Calculated properties

## the gas-phase reaction YCp2Br → YCp2 + Br
CCSD(T)//PBE0-D3(BJ) results
remark: not checked against measurements; the program warned about an electronic state
BDE_298: 477.8 kJ/mol